HISS run on monoclinic IGZO (InGaZnO4) (P2/m), lithium substitutional on zinc neighboring a vacancy on the oxygen sublattice, with its cations ordered, on the O site with 3 In + 1 Zn neighbours at a mean 2.12 Å, net spin 1 μB at charge 0 and 0 μB at charge -1 (remark: one charge is never the lowest (negative U); such values missed their lab check) finished: vertical photoionization energy (electron release from charge -1) = 1.66 eV, vertical emission energy if radiative (hole capture at charge -1) = 2.39 eV